Computed values

HfO2 (hafnium dioxide) in Pbcn / rev-vdW-DF2 / computed band gap: 4.80 eV; vs experiment: HfO2 (monoclinic, P21/c): band gap 6.0 eV (approximate)
ordered In0.5Al0.5P in R3m / HSE06 hybrid DFT / computed band gap: 1.93 eV; vs experiment: In0.5Al0.5P (alloy, F-43m): smallest direct gap 2.61 eV (film, 6e+17 carriers per cm³, p-type cladding layer in laser structure, photoreflectance)
BaCu2Ga in C2/m / HSE06 hybrid DFT / mean atomic volume: 23.1 Å³/atom
Gd3Rb2S6Tl in C2/m / PET-OMat-S (machine-learned potential) / polycrystalline transverse sound velocity: 2.223 km s⁻¹ / Debye temperature (elastic): 242.1 K
Co5NiTi in P4/mmm, lattice fixed to that of TiNiPt5 / r2SCAN meta-GGA (remark: doubtful) / softest optical mode frequency at q = 0 (negative if unstable): -512.7 1/cm
Au6As3Te2Se in Cm / r2SCAN meta-GGA / bulk modulus: 27 GPa
Y2H2ClI3 in P3m1 / DFT-LDA / hole effective mass mh* harmonically averaged over directions: 1.207 m_0 / arithmetic mean of the Voigt and Reuss shear moduli: 19.06 GPa / Young's modulus (Voigt–Reuss–Hill average): 47.59 GPa / elastic constant C11: 108.5 GPa / elastic constant C12: 25.65 GPa
AgAlCo2 in P3m1, uniaxially strained by -1% along [1-100] / r2SCAN meta-GGA / softest optical mode frequency at q = 0 (negative if unstable): 67.61 1/cm
CoSiTi4 in I422 / DFT (PBEsol) / mean density of states in a window of roughly ±0.2 eV centred on EF: 1.331 states/eV per atom / arithmetic mean of the Voigt and Reuss shear moduli: 39.29 GPa / Young's modulus (Voigt–Reuss–Hill average): 108.4 GPa / elastic constant C11: 193.3 GPa / elastic constant C12: 138.2 GPa / elastic constant C13: 123.3 GPa
BiCuO2 in P63/mmc / CAM-B3LYP / energy at which optical absorption first reaches 10 per micrometre: 6.724 eV / reflectivity at 589 nm: 11.14 % / index of refraction at 589 nm: 2.002 / Im(ñ) at 589 nm: 0.000 / index of refraction at 193 nm: 2.620 / Im(ñ) at 193 nm: 0.077
ordered Hf0.5Zr0.5O2 in I41/a / MS0 / energy of mixing ΔE_mix (reference states: HfO2 and ZrO2, both in space group P42/nmc): 0.755 meV/atom
CaHf2O6Pb in Imm2 / HSE06 hybrid DFT / computed band gap: 4.48 eV
InAl3N4 in Pm, -1% biaxial strain in the (010) plane / DD-RSH-CAM / computed band gap: 4.05 eV
CdCsNaO2 in C2/m / HSE06 hybrid DFT / ⟨d⟩ from the Cs site to its 5 NNs: 3.185 Å
Ca3SSe2 in P-3m1 / optPBE-vdW (remark: without LO-TO splitting) / highest phonon wavenumber at q = 0 (without LO–TO splitting): 281 1/cm
ordered MgS0.8Te0.2 in I-4m2, +1.5% biaxial strain parallel to (001) / r2SCAN meta-GGA / strain energy per atom: 1.524 meV/atom / mean biaxial stress (tension positive): 0.646 GPa